formula & symmetry & system & method & mean atomic volume [Å³/atom] \\
\hline
GaAlB$_{2}$N$_{4}$ & P$\bar{6}$m2 & at a pressure of 2 GPa & MACE-MPA-0+D3(BJ) (machine-learned potential) & 10 \\